When the (110) surface of Nb2VMo in No. 216 (4.5 Å thick film) is calculated with DFT-PBEsol, the surface energy is 2.53 J/m².
When Tl2LiAgIBrCl2 in No. 25 is calculated with MACE-MPA-0 (machine-learned potential) (remark: doubtful: the cell and its end members may not have kept one structure), the energy of mixing from Tl2LiAgBr2Cl2 and Tl2LiAgI2Cl2 in the Pmm2 structure is -1.734 meV/atom.
We ran MS0 on BaMgCdPAs in No. 36 and found that its computed band gap is 0.62 eV.
We ran DFT-r2SCAN on the (010) surface of SrGaP in Pnma (9.1 Å film) and found that its surface energy is 0.86 J/m².
When a germanium atom occupying an indium lattice site in InGa5S6 in No. 156 (on 1 of 4 sublattice sites) is calculated with HSE06+D3(BJ) (remark: doubtful: it includes the strain energy of another functional's geometry), the substitution energy is 1.74 eV.
When MgNiSn2 in No. 65 is calculated with DFT-r2SCAN, the volume is 21.1 Å³ per atom.
We ran DFT-HSE06 on the (11-20) surface of IrCo4Ni3 in P3m1 (6.3 Å film) and found that its work function is 4.24 eV.
We ran SOGGA on a thin (10-10)-oriented layer of YAgSn (thickness ≈ 8 Å, Zn substituted for the outermost Ag) and found that its density of states within about 0.2 eV of the Fermi level is 0.687 states/eV per atom.